Calculated properties

r2SCAN run on Na4Mn3CrSe8 (R-3m) finished: density of states at the Fermi energy = 0.32 per eV per atom
r2SCAN run on La3NiSn (P6_3/mmc) finished: density of states at the Fermi energy = 1.21 per eV per atom